CaLa2ScTe4 in P2/m | r2SCAN+rVV10 | bulk modulus: 57 GPa
Sr3Ir4Al4 in I-43m | DFT (r2SCAN) | bulk modulus: 104 GPa
Sr5In4Al in P4/mmm | DFT (r2SCAN) | bulk modulus: 31 GPa
Ta3MnFe8 in R3m | DFT (r2SCAN) | bulk modulus: 188 GPa
Sc5Fe in C2/m | DFT (r2SCAN) | bulk modulus: 59 GPa
CrON in C2/m | DFT (r2SCAN) | bulk modulus: 256 GPa
Y2RhIn8 in P4/mmm | DFT (r2SCAN) | bulk modulus: 71 GPa
Cs2KPaS4 in P2/m | r2SCAN+rVV10 | bulk modulus: 32 GPa
TaZn2 in P6_3/mmc | DFT (r2SCAN) | bulk modulus: 168 GPa
YNiSi in Pnma | DFT (r2SCAN) | bulk modulus: 116 GPa
Sc3AsN in Cmcm | DFT (r2SCAN) | bulk modulus: 120 GPa
Pb3O(OH)2I2 in C2/m | DFT (r2SCAN) | bulk modulus: 16 GPa
YZrNi2 in P2_1/m | DFT (r2SCAN) | bulk modulus: 106 GPa
Ho4PdGa12 in Im-3m | DFT (r2SCAN) | bulk modulus: 89 GPa
MoMnSb in F-43m | DFT (r2SCAN) | bulk modulus: 154 GPa
Y7Te in Cmcm | DFT (r2SCAN) | bulk modulus: 46 GPa